Crystal	Case	Theory	Remark	Mean QTAIM (Bader) atomic charge of added H bonded to 1 O [e]	d_H-O (avg.), added H bound to 1 O [Å]
a rearranged form of bare monoclinic HfO2(001), after adsorbing 5.7 HCl per nm²	1.05 nm² cell	r2SCAN+rVV10	a rebuilt layer, which a real surface needn't reach	0.63	0.969